Relaxed structures from a DFT study of these cases:
- an O vacancy with 2 N in place of 2 O beside it near the interface of Al2O3 on Si(001)
- an O vacancy near the interface of Al2O3 on Si(001)

They can include metastable forms and reference structures, such as a clean host or a free molecule. Learned potentials proposed many of the starting structures, and made any amorphous part.

A periodic cell (Al54H4N2O90Si104, charge -1, net moment 1 μB), relaxed in r2SCAN:
254
Lattice="10.8885 0 0 0 10.8885 0 0.0498 0.3116 31.9149" pbc="T T T"
O 1.415 4.231 0.061
O 4.019 7.1 0.105
Si 8.361 2.583 0.542
Si 0.214 5.295 0.531
Si 5.09 5.926 0.526
Si 5.997 10.429 0.494
Si 7.725 8.761 0.635
Si 10.687 0.452 0.666
Si 2.541 3.184 0.691
Si 3.027 8.262 0.71
Si 6.854 1.343 1.833
Si 1.367 6.966 1.798
Si 6.787 6.977 1.836
Si 9.543 4.169 1.878
Si 9.485 9.702 1.865
Si 1.414 1.55 1.959
Si 4.086 4.342 1.969
Si 4.3 9.682 1.998
Si 5.498 2.843 3.138
Si 2.826 0.157 3.228
Si 8.184 5.594 3.159
Si 0.019 8.319 3.16
Si 8.195 0.139 3.333
Si 10.878 2.859 3.318
Si 2.691 5.663 3.299
Si 5.527 8.272 3.369
Si 6.833 4.22 4.534
Si 9.54 6.965 4.55
Si 1.399 9.677 4.541
Si 4.139 1.545 4.586
Si 1.365 4.254 4.633
Si 9.546 1.502 4.674
Si 4.087 6.961 4.663
Si 6.869 9.65 4.695
Si 5.471 5.563 5.94
Si 0.053 0.128 5.954
Si 5.474 0.167 5.973
Si 2.754 2.882 5.955
Si 8.17 2.894 5.966
Si 10.89 5.62 5.959
Si 2.729 8.341 5.97
Si 8.23 8.29 6.003
Si 1.395 1.506 7.315
Si 6.827 1.528 7.343
Si 4.112 4.231 7.317
Si 9.536 4.251 7.32
Si 6.826 6.928 7.319
Si 1.377 6.971 7.329
Si 4.097 9.693 7.323
Si 9.59 9.672 7.333
Si 2.74 0.148 8.69
Si 8.215 0.153 8.675
Si 5.457 2.889 8.694
Si 10.898 2.868 8.664
Si 2.754 5.597 8.67
Si 8.186 5.594 8.696
Si 0.038 8.329 8.706
Si 5.463 8.313 8.666
Si 4.094 1.516 10.028
Si 1.371 4.236 10.01
Si 4.114 6.952 10.046
Si 9.542 6.98 10.036
Si 6.844 9.674 10.018
Si 9.553 1.514 10.067
Si 6.829 4.239 10.056
Si 1.388 9.682 10.075
Si 0.018 0.144 11.448
Si 5.5 0.179 11.352
Si 2.699 2.85 11.372
Si 8.165 2.869 11.425
Si 0.018 5.615 11.365
Si 5.508 5.626 11.425
Si 2.747 8.301 11.415
Si 8.187 8.324 11.42
Si 4.117 4.189 12.651
Si 9.524 4.294 12.713
Si 4.166 9.691 12.671
Si 1.363 1.522 12.808
Si 6.814 1.494 12.804
Si 1.353 6.942 12.77
Si 6.874 6.983 12.841
Si 9.521 9.675 12.813
Si 2.789 5.53 13.997
Si 5.396 2.87 14.106
Si 10.789 2.924 14.098
Si 5.526 8.456 14.13
Si 2.825 10.996 14.059
Si 8.171 0.151 14.218
Si 8.233 5.58 14.221
Si 10.856 8.281 14.176
Si 4.116 6.985 15.243
Si 1.434 4.173 15.357
Si 1.404 9.69 15.384
Si 4.134 1.439 15.518
Si 6.783 4.179 15.472
Si 9.408 1.649 15.566
Si 9.563 6.938 15.686
Si 6.799 9.777 15.686
Si 0.402 0.612 16.441
Si 2.17 2.243 16.56
Si 5.635 5.872 16.609
Si 2.647 8.14 16.627
Si 0.506 5.78 16.795
Si 7.637 2.559 16.997
Si 5.841 0.745 17.115
O 1.542 7.012 17.148
Si 7.901 8.109 17.075
O 6.783 6.906 17.218
H 4.862 5.322 17.74
O 3.594 8.683 17.791
H 0.112 0.312 17.868
O 2.242 2.333 18.208
O 0.449 5.002 18.229
O 7.868 3.268 18.416
O 8.396 8.653 18.493
N 5.477 0.488 18.729
Al 1.645 0.837 19.327
Al 1.169 3.606 19.262
O 1.506 10.014 19.282
N 8.804 0.586 19.438
O 2.605 4.687 19.521
Al 3.774 8.308 19.465
O 5.484 7.663 19.6
Al 7.069 0.884 19.661
O 0.411 2.071 19.693
O 5.507 4.703 19.842
O 7.948 5.627 19.832
Al 1.24 6.032 19.781
Al 8.687 9.709 19.941
Al 6.301 6.201 20.032
O 2.299 7.477 20.005
Al 7.507 3.789 20.142
O 10.734 7.153 20.077
Al 4.539 0.251 20.36
Al 0.885 8.757 20.363
O 2.957 1.053 20.481
Al 9.82 1.594 20.54
O 6.542 2.307 20.488
Al 3.966 4.432 20.571
O 0.456 4.634 20.636
Al 9.124 6.673 20.679
O 4.327 9.435 20.708
O 10.19 9.526 20.831
O 6.916 10.291 20.791
O 9.066 3.175 21.101
O 8.058 8.105 21.108
Al 6.037 8.692 21.07
O 4.163 3.089 21.667
O 6.096 6.63 21.786
O 5.055 0.787 22.038
O 10.627 0.907 21.987
O 3.408 5.501 21.99
Al 3.007 1.774 22.107
O 6.942 4.082 22.104
Al 10.409 4.445 22.101
O 1.399 9.181 22.113
Al 5.84 2.524 22.163
O 9.108 5.72 22.203
O 1.661 2.979 22.442
Al 10.658 10.024 22.505
Al 4.645 6.468 22.76
O 6.21 9.062 22.847
Al 6.682 10.879 22.788
O 7.355 1.651 22.945
Al 8.347 3.089 22.937
Al 2.194 4.576 22.947
Al 8.245 8.425 22.906
O 0.735 5.543 23.073
Al 7.247 5.571 23.118
O 10.024 8.275 23.197
O 2.227 0.751 23.326
O 3.98 7.965 23.277
O 8.368 10.19 23.261
Al 0.49 1.795 23.416
O 10.104 3.148 23.373
Al 2.438 8.779 23.426
Al 0.053 6.959 23.937
O 5.305 2.76 24.009
O 5.503 5.593 24.001
O 7.701 7.121 23.98
O 10.766 10.802 24.228
O 8.008 4.337 24.311
Al 5.013 9.163 24.307
O 3.004 4.184 24.465
O 5.754 10.814 24.495
O 1.485 7.817 24.578
Al 4.766 4.236 24.73
O 3.206 9.685 24.833
Al 9.149 10.479 24.828
Al 2.149 0.425 25.086
Al 5.106 1.404 25.077
O 1.067 2.044 25.25
O 10.287 6.16 25.374
Al 8.9 5.069 25.594
Al 7.428 7.674 25.648
O 3.467 1.56 25.67
O 5.741 8.273 25.68
O 8.579 9.041 25.722
Al 2.34 3.128 25.82
O 8.592 0.596 26.208
Al 2.057 8.466 26.169
O 1.427 10.237 26.443
O 4.54 4.358 26.507
O 7.749 6.1 26.461
O 5.889 2.001 26.569
O 1.866 4.876 26.647
O 9.894 4.233 26.824
O 3.501 7.432 26.772
Al 0.3 5.776 26.929
Al 3.43 5.707 27.065
Al 7.374 1.364 27.172
O 0.844 7.543 27.191
Al 5.211 8.108 27.435
Al 8.252 9.755 27.372
O 2.781 2.861 27.698
Al 4.754 2.861 27.675
O 7.272 8.3 27.721
Al 0.409 10.874 27.734
Al 9.679 2.986 27.989
O 9.955 9.731 27.992
O 7.972 2.651 28.171
Al 7.637 6.6 28.181
O 7.07 10.894 28.229
O 10.628 1.534 28.33
O 5.682 6.542 28.283
O 4.695 9.418 28.403
O 9.461 6.899 28.536
Al 10.677 8.14 28.489
Al 1.918 4.206 28.747
O 0.521 5.254 28.704
O 4.452 1.351 28.789
O 3.342 5.271 28.843
Al 2.723 1.544 28.934
O 1.803 10.95 28.934
O 5.622 3.769 28.965
Al 5.472 10.754 29.117
O 7.976 5.233 29.305
Al 5.018 5.39 29.415
Al 7.307 3.64 29.523
Al 9.827 5.42 29.618
O 9.905 3.519 29.684
O 1.662 2.724 29.843
O 0.575 8.577 29.917
Al 10.881 2.097 30.153
Al 1.407 9.954 30.369
O 5.708 10.914 30.844
O 0.403 0.454 31.024
O 5.524 5.556 31.041
O 7.528 3.165 31.154
O 10.266 6.02 31.184
H 8.187 8.693 31.164
H 3.396 2.861 31.528
O 2.618 9.643 31.514
O 9.779 1.997 31.889

A periodic cell (Al54H4N2O90Si104), relaxed in r2SCAN:
254
Lattice="10.8885 0 0 0 10.8885 0 0.0498 0.3116 31.9149" pbc="T T T"
O 1.432 4.23 0.032
O 4.007 7.076 0.104
Si 8.347 2.573 0.541
Si 0.222 5.288 0.529
Si 5.085 5.91 0.531
Si 5.979 10.426 0.492
Si 7.707 8.753 0.637
Si 10.676 0.435 0.676
Si 2.54 3.175 0.705
Si 3.02 8.244 0.711
Si 6.845 1.329 1.841
Si 1.363 6.951 1.814
Si 6.779 6.963 1.842
Si 9.543 4.154 1.872
Si 9.47 9.685 1.876
Si 1.402 1.539 1.966
Si 4.084 4.329 1.986
Si 4.287 9.667 1.999
Si 2.812 0.138 3.236
Si 5.488 2.821 3.158
Si 8.178 5.574 3.163
Si 0.004 8.299 3.176
Si 10.865 2.842 3.33
Si 2.685 5.644 3.32
Si 8.181 0.12 3.351
Si 5.513 8.253 3.377
Si 6.831 4.199 4.547
Si 4.125 1.515 4.606
Si 9.529 6.937 4.568
Si 1.39 9.655 4.556
Si 9.538 1.482 4.693
Si 1.356 4.23 4.653
Si 4.083 6.941 4.686
Si 6.853 9.622 4.715
Si 0.044 0.102 5.975
Si 5.453 0.131 6.002
Si 2.74 2.85 5.979
Si 8.16 2.871 5.989
Si 5.467 5.535 5.96
Si 10.877 5.592 5.984
Si 2.718 8.318 5.99
Si 8.213 8.255 6.025
Si 4.108 4.197 7.337
Si 1.368 6.946 7.349
Si 9.578 9.64 7.349
Si 1.384 1.471 7.351
Si 6.81 1.499 7.359
Si 9.527 4.221 7.356
Si 6.82 6.888 7.358
Si 4.078 9.654 7.369
Si 2.721 0.113 8.743
Si 8.197 0.121 8.684
Si 5.44 2.847 8.724
Si 10.886 2.83 8.702
Si 2.749 5.565 8.681
Si 8.178 5.552 8.748
Si 0.024 8.297 8.728
Si 5.448 8.263 8.708
Si 1.385 4.2 10.027
Si 6.84 9.64 10.033
Si 4.088 1.475 10.084
Si 9.522 1.468 10.097
Si 6.819 4.172 10.103
Si 4.104 6.884 10.094
Si 9.549 6.948 10.081
Si 1.349 9.646 10.126
Si 5.509 0.124 11.392
Si 2.7 2.834 11.418
Si 0.033 5.559 11.383
Si 2.722 8.25 11.436
Si 8.18 8.308 11.441
Si 8.139 2.789 11.488
Si 5.494 5.538 11.478
Si 10.846 10.999 11.504
Si 9.502 4.26 12.717
Si 4.137 9.648 12.683
Si 1.3 1.528 12.82
Si 4.144 4.086 12.773
Si 1.349 6.889 12.809
Si 6.876 6.942 12.826
Si 6.78 1.416 12.914
Si 9.446 9.667 12.914
Si 2.819 5.488 14.037
Si 2.794 11.018 13.986
Si 5.492 8.349 14.095
Si 10.753 2.937 14.151
Si 8.2 5.519 14.191
Si 10.809 8.227 14.173
Si 5.451 2.778 14.29
Si 8.05 10.956 14.429
Si 4.279 6.812 15.323
Si 1.452 9.622 15.257
Si 1.44 4.165 15.382
Si 7.11 3.913 15.524
Si 4.048 1.261 15.63
Si 9.443 1.58 15.667
Si 9.553 6.861 15.681
Si 6.652 9.506 15.829
Si 0.522 0.524 16.387
Si 2.782 8.162 16.471
Si 2.167 2.251 16.575
Si 5.823 5.538 16.601
Si 0.582 5.87 16.716
O 1.656 7.111 17.106
Si 7.876 7.876 17.085
Si 4.914 10.524 17.269
O 6.813 6.612 17.506
H 4.886 4.928 17.571
O 3.738 9.093 17.618
H 0.245 0.218 17.832
Si 8.801 1.933 17.974
O 2.134 2.42 18.245
O 0.492 5.15 18.184
O 8.424 8.574 18.433
O 8.381 3.34 18.558
N 5.187 0.286 18.806
N 8.637 0.741 19.195
Al 1.589 0.922 19.251
Al 0.989 3.701 19.252
O 1.69 10.072 19.273
O 5.452 7.842 19.441
Al 3.748 8.469 19.386
Al 6.781 0.784 19.636
O 0.234 2.082 19.62
O 2.428 4.705 19.683
Al 1.183 6.127 19.717
O 5.388 4.873 19.772
Al 6.309 6.314 19.752
O 2.311 7.557 19.835
O 7.953 5.624 19.886
Al 8.634 9.515 19.901
O 10.766 7.316 20.126
Al 7.65 3.82 20.212
O 6.557 2.37 20.34
Al 0.909 8.865 20.318
Al 4.276 0.242 20.476
O 0.085 4.817 20.489
O 2.761 1.144 20.578
Al 9.766 1.558 20.631
Al 3.918 4.523 20.558
O 7.05 10.158 20.604
Al 9.247 6.534 20.724
O 10.197 9.811 20.679
O 4.217 9.413 20.821
Al 5.947 8.694 21.044
O 8.254 8.056 21.095
O 9.085 3.107 21.217
O 4.11 3.118 21.629
O 6.048 6.835 21.595
O 5.237 0.766 21.887
Al 2.682 2.104 22.044
O 6.944 4.108 22.05
O 3.436 5.612 21.968
O 10.578 0.965 22.064
Al 5.83 2.548 22.072
O 1.373 9.276 22.087
O 1.452 3.377 22.191
Al 10.56 4.381 22.161
O 9.129 5.64 22.292
Al 10.604 10.063 22.49
Al 4.71 6.559 22.68
O 6.223 9.142 22.797
Al 6.7 10.935 22.835
O 7.38 1.688 22.888
Al 2.216 4.785 22.944
Al 8.238 8.443 22.857
Al 8.356 3.13 22.981
O 0.752 5.707 23.031
Al 7.309 5.569 23.105
O 10.03 8.351 23.165
O 8.392 10.224 23.209
O 3.982 7.981 23.317
O 2.082 1.118 23.359
Al 2.447 8.828 23.384
O 10.099 3.163 23.518
Al 0.308 1.724 23.658
O 5.321 2.786 23.939
O 5.532 5.603 23.882
O 7.677 7.157 23.936
Al 10.923 7.044 23.954
O 7.96 4.338 24.333
Al 5.004 9.239 24.267
O 10.712 10.863 24.261
O 2.994 4.138 24.364
O 5.798 10.881 24.484
O 1.476 7.93 24.578
O 3.247 9.921 24.577
Al 4.762 4.267 24.652
Al 9.093 10.497 24.828
Al 2.217 0.513 25.091
Al 5.132 1.475 25.061
O 10.265 6.184 25.348
O 1.035 2.054 25.412
Al 8.886 5.083 25.594
Al 7.391 7.695 25.626
O 5.711 8.326 25.645
O 3.498 1.653 25.682
O 8.541 9.06 25.686
Al 2.327 3.212 25.845
O 8.551 0.626 26.179
Al 1.976 8.444 26.229
O 4.492 4.393 26.435
O 7.725 6.123 26.433
O 1.496 10.239 26.416
O 5.907 2.07 26.546
O 1.86 4.961 26.495
O 9.885 4.251 26.815
O 3.466 7.478 26.753
Al 0.289 5.753 26.909
Al 3.393 5.738 27.049
Al 7.365 1.401 27.18
O 0.788 7.531 27.188
Al 5.197 8.144 27.416
Al 8.23 9.778 27.355
Al 4.73 2.897 27.644
O 2.75 2.943 27.734
O 7.257 8.314 27.684
Al 0.434 10.893 27.71
O 9.956 9.749 27.916
Al 9.691 3 27.998
O 7.979 2.674 28.176
Al 7.62 6.61 28.165
O 7.057 10.914 28.213
O 10.621 1.534 28.334
O 5.656 6.569 28.252
O 4.682 9.456 28.372
O 9.439 6.903 28.529
Al 10.631 8.159 28.481
O 4.442 1.381 28.746
O 0.533 5.238 28.672
O 3.32 5.315 28.832
Al 2.714 1.568 28.934
O 5.603 3.807 28.925
Al 1.922 4.216 28.909
O 1.81 10.963 28.917
Al 5.456 10.781 29.116
O 7.963 5.242 29.287
Al 5.005 5.426 29.406
Al 7.279 3.657 29.523
Al 9.819 5.425 29.617
O 9.921 3.534 29.686
O 1.654 2.702 29.892
O 0.558 8.61 29.876
Al 10.853 2.084 30.183
Al 1.409 9.963 30.365
O 5.686 10.933 30.837
O 0.4 0.442 31.027
O 5.516 5.554 31.029
O 7.525 3.163 31.141
O 10.298 6.027 31.165
H 8.172 8.684 31.166
H 3.407 2.855 31.546
O 2.619 9.608 31.491
O 9.766 1.979 31.872

A periodic cell (Al54H4N2O90Si104, charge +3, net moment 1 μB), relaxed in r2SCAN:
254
Lattice="10.8885 0 0 0 10.8885 0 0.0498 0.3116 31.9149" pbc="T T T"
O 1.437 4.239 0.071
O 4.015 7.101 0.141
Si 8.361 2.582 0.531
Si 0.228 5.29 0.516
Si 5.089 5.919 0.523
Si 5.995 10.426 0.48
Si 7.723 8.753 0.622
Si 10.682 0.446 0.657
Si 2.561 3.178 0.678
Si 3.016 8.262 0.709
Si 6.846 1.347 1.829
Si 1.358 6.96 1.822
Si 6.789 6.978 1.835
Si 1.419 1.548 1.945
Si 9.542 4.169 1.88
Si 9.478 9.696 1.858
Si 4.088 4.337 1.98
Si 4.298 9.691 2.006
Si 5.5 2.84 3.137
Si 2.816 0.157 3.223
Si 8.183 5.594 3.153
Si 0.006 8.325 3.162
Si 8.191 0.141 3.32
Si 10.892 2.862 3.304
Si 2.692 5.659 3.3
Si 5.514 8.257 3.36
Si 6.832 4.221 4.528
Si 9.534 6.962 4.544
Si 1.393 9.678 4.536
Si 4.134 1.544 4.58
Si 1.36 4.251 4.632
Si 9.541 1.509 4.654
Si 4.079 6.964 4.667
Si 6.856 9.656 4.677
Si 0.047 0.134 5.942
Si 2.749 2.879 5.95
Si 5.468 5.561 5.934
Si 5.462 0.164 5.966
Si 8.171 2.898 5.957
Si 10.884 5.621 5.955
Si 2.72 8.346 5.968
Si 8.217 8.287 5.988
Si 1.383 1.508 7.3
Si 6.823 1.529 7.318
Si 4.104 4.233 7.301
Si 9.531 4.252 7.309
Si 6.815 6.932 7.303
Si 1.368 6.974 7.314
Si 4.089 9.694 7.315
Si 9.573 9.68 7.307
Si 2.727 0.151 8.684
Si 8.201 0.155 8.662
Si 5.451 2.889 8.677
Si 10.891 2.868 8.66
Si 2.746 5.598 8.659
Si 8.177 5.598 8.687
Si 0.025 8.331 8.688
Si 5.456 8.313 8.663
Si 4.088 1.521 10.003
Si 9.536 1.514 10.043
Si 1.365 4.24 9.992
Si 6.817 4.239 10.034
Si 4.104 6.949 10.03
Si 9.53 6.987 10.014
Si 6.834 9.679 10
Si 1.371 9.685 10.054
Si 5.484 0.18 11.342
Si 10.885 0.144 11.434
Si 2.701 2.859 11.364
Si 8.147 2.867 11.416
Si 5.493 5.62 11.425
Si 10.895 5.617 11.35
Si 2.735 8.3 11.403
Si 8.18 8.333 11.412
Si 4.118 4.18 12.659
Si 9.503 4.296 12.682
Si 1.344 6.94 12.748
Si 4.149 9.696 12.651
Si 1.35 1.526 12.766
Si 6.791 1.494 12.788
Si 6.861 6.989 12.815
Si 9.506 9.684 12.802
Si 2.778 5.532 14.006
Si 2.79 10.991 14.035
Si 5.381 2.849 14.14
Si 10.8 2.947 14.063
Si 5.506 8.46 14.122
Si 8.139 0.154 14.214
Si 8.23 5.591 14.199
Si 10.846 8.274 14.161
Si 4.111 6.989 15.23
Si 1.426 4.168 15.351
Si 1.384 9.686 15.36
Si 4.048 1.444 15.512
Si 9.435 1.637 15.497
Si 6.739 4.235 15.451
Si 9.568 6.926 15.651
Si 6.812 9.746 15.686
Si 0.377 0.584 16.451
Si 2.117 2.249 16.597
Si 5.609 5.906 16.644
Si 2.644 8.155 16.634
Si 0.505 5.79 16.783
Si 7.819 2.747 16.931
Si 7.94 8.08 17.041
Si 5.566 0.466 17.086
O 1.54 7.023 17.112
O 6.799 6.906 17.202
H 4.856 5.34 17.777
O 3.613 8.694 17.777
H 10.906 0.252 17.853
O 2.215 2.337 18.236
O 0.439 5.003 18.193
O 8.017 3.203 18.433
O 8.479 8.658 18.419
N 5.372 0.465 18.726
O 1.505 10.032 19.241
Al 1.621 0.85 19.338
Al 1.078 3.635 19.285
N 8.782 0.56 19.516
Al 3.814 8.275 19.454
Al 6.97 0.841 19.628
O 2.529 4.671 19.601
O 5.525 7.648 19.571
O 0.339 2.059 19.655
O 5.456 4.715 19.833
O 7.961 5.576 19.847
Al 1.228 6.054 19.823
O 2.315 7.488 19.986
Al 8.699 9.539 19.957
Al 6.31 6.172 20.054
O 10.746 7.198 20.091
Al 7.576 3.773 20.216
Al 4.444 0.248 20.434
O 6.568 2.309 20.431
Al 0.91 8.789 20.37
O 2.88 1.055 20.549
Al 3.943 4.427 20.597
O 0.287 4.69 20.579
O 7.052 10.19 20.611
Al 9.853 1.612 20.654
Al 9.189 6.566 20.721
O 4.354 9.418 20.687
O 10.217 9.593 20.825
O 8.145 8.041 21.097
Al 6.061 8.674 21.056
O 9.076 3.136 21.155
O 4.145 3.041 21.659
O 6.114 6.663 21.781
O 5.228 0.725 21.963
O 10.665 0.92 22.035
O 3.439 5.509 22.005
Al 2.81 1.93 22.092
O 6.944 4.076 22.09
O 1.431 9.223 22.116
Al 5.85 2.496 22.151
Al 10.504 4.408 22.184
O 9.131 5.652 22.254
O 1.533 3.156 22.364
Al 10.671 10.024 22.534
Al 4.679 6.476 22.774
O 6.257 9.098 22.806
O 7.399 1.659 22.933
Al 8.271 8.419 22.907
Al 6.724 10.899 22.878
Al 8.352 3.114 22.994
Al 2.22 4.655 22.998
O 0.765 5.613 23.067
Al 7.264 5.566 23.144
O 10.055 8.292 23.194
O 8.411 10.196 23.248
O 4.012 7.971 23.273
O 2.181 0.917 23.361
Al 2.468 8.783 23.43
O 10.096 3.137 23.458
Al 0.426 1.759 23.563
O 5.325 2.741 23.988
O 5.524 5.573 23.994
Al 0.067 6.991 23.975
O 7.712 7.13 23.978
O 7.988 4.335 24.338
Al 5.028 9.185 24.298
O 10.764 10.837 24.253
O 3.024 4.139 24.454
O 5.804 10.827 24.51
O 1.51 7.851 24.597
Al 4.791 4.214 24.735
O 3.257 9.785 24.72
Al 9.151 10.483 24.849
Al 2.21 0.445 25.109
Al 5.13 1.412 25.096
O 1.069 2.044 25.338
O 10.297 6.156 25.377
Al 8.904 5.07 25.612
O 3.498 1.582 25.702
Al 7.432 7.679 25.661
O 5.744 8.282 25.664
O 8.59 9.043 25.717
Al 2.35 3.149 25.865
O 8.603 0.603 26.212
Al 2.031 8.435 26.226
O 1.479 10.218 26.437
O 4.535 4.353 26.505
O 7.752 6.101 26.463
O 5.914 2.018 26.572
O 1.878 4.894 26.616
O 9.903 4.238 26.835
O 3.501 7.439 26.768
Al 0.306 5.753 26.94
Al 3.434 5.711 27.074
Al 7.387 1.364 27.184
O 0.832 7.524 27.215
Al 5.217 8.112 27.428
Al 8.265 9.751 27.38
O 2.778 2.877 27.729
Al 4.76 2.858 27.679
O 7.277 8.296 27.702
Al 0.433 10.873 27.715
Al 9.692 2.98 27.99
O 9.978 9.727 27.985
O 7.988 2.646 28.181
Al 7.638 6.596 28.185
O 7.081 10.887 28.233
O 10.652 1.532 28.323
O 5.684 6.543 28.276
O 4.694 9.416 28.398
Al 10.672 8.134 28.514
O 9.457 6.895 28.556
O 0.531 5.235 28.714
O 4.462 1.348 28.782
Al 1.933 4.2 28.804
Al 2.734 1.538 28.943
O 3.344 5.281 28.853
O 1.811 10.943 28.936
O 5.623 3.768 28.969
Al 5.476 10.75 29.105
O 7.975 5.225 29.31
Al 5.026 5.391 29.409
Al 7.306 3.632 29.519
Al 9.822 5.406 29.614
O 9.914 3.505 29.696
O 1.681 2.708 29.884
O 0.579 8.559 29.944
Al 10.895 2.08 30.133
Al 1.405 9.948 30.364
O 5.697 10.909 30.841
O 0.393 0.446 31.023
O 5.519 5.559 31.044
O 7.516 3.163 31.159
O 10.256 6.002 31.194
H 8.189 8.678 31.157
H 3.438 2.871 31.527
O 2.604 9.654 31.539
O 9.769 1.989 31.91
